Calculated properties

Compound; Case; Functional; Remark; Result
dissociation of MoO(N(CH3)2)* into Mo(N(CH3)2)* and O* on the Mo(110) surface; -; harmonic transition-state theory on RPBE//rev-vdW-DF2; no saddle, as the path falls straight to the products; "log10 of the forward rate constant in s⁻¹ (200 °C) 8.8; log10 of the forward rate constant in s⁻¹ (300 °C) 9.5; log10 of the forward rate constant in s⁻¹ (400 °C) 10.0; log10 of the backward rate constant in s⁻¹ (300 °C, per site at unit coverages) 9.1"
amorphous SiO2 with 4.1 OH per nm²; "etch step (*O)SiF3 + HF(g) + HF(g) → *OH + HF(g) + SiF4(g) (HF breaking the last Si-O back bond, with a second HF as the proton's relay; once the site has reacted with 2 HF), at a site where one Si atom starts bonded to F at 1.57, F at 1.57, F at 1.57, O at 1.59 Å, 1.45 nm² cell"; transition-state theory on ωB97M-V//r2SCAN+rVV10; "r2SCAN+rVV10 missed its lab check on barriers; a higher saddle may lie on the way; a lower path may exist; one patch of a glass that a learned potential made; one site of one small amorphous model; the surface is metastable, as it has a lower form"; "log10 of the rate constant of crossing the barrier in s⁻¹ (from the adsorbed state, 25 °C) -10.0; log10 of the rate constant of crossing the barrier in s⁻¹ (from the adsorbed state, 250 °C) -0.7; log10 of the rate constant of crossing the barrier in s⁻¹ (from the adsorbed state, 600 °C) 4.1"
TiN(111), with a full layer of O in the places of the next N; "band of the symmetric Ti-O stretch of O bonded to three Ti (the highest in wavenumber of 3 such; one mode per cell), cell covering 0.9 square nanometres"; DFT (PBEsol); "not checked against measurements; an idealized termination"; infrared intensity (per cell, field normal to the surface) 120 km/mol
single gas-phase pair of neutral He and Xe atoms; lowest electronic state found, relative to the separated-atom limit; scalar-relativistic PBE0; the same calculation in r2SCAN missed its lab check on noble gases' repulsion below 80 eV; "interaction energy (0.8 Å apart) 69.85 eV; interaction energy (0.9 Å apart) 46.97 eV; interaction energy (1 Å apart) 32.93 eV; interaction energy (1.1 Å apart) 23.93 eV; interaction energy (1.2 Å apart) 17.76 eV; interaction energy (1.3 Å apart) 13.30 eV"